Computed values

formula & system & functional & remark & change in adsorption energy relative to the clean surface (positive = weaker binding) [eV] \\
\hline
H2 adsorbed on the Ru(10-15) surface with 2.4 preadsorbed Cp ligands per nm² & slab cell with a surface area of 1.69 nm² & rev-vdW-DF2 & this method missed its lab check on clean surfaces; it may split as it lands; the search may have missed a lower arrangement of the layer; the clean surface's cell may differ in width & 0.07 \\
MoOCl4 adsorbed on Mo(110) precovered with 14.3 Zn per nm² & 1.12 nm² cell & optB88-vdW//rev-vdW-DF2 & the same calculation in rev-vdW-DF2 missed its lab check on clean surfaces; an adsorbed state may be short-lived; it may split as it lands; it binds differently on the clean surface & 3.36 \\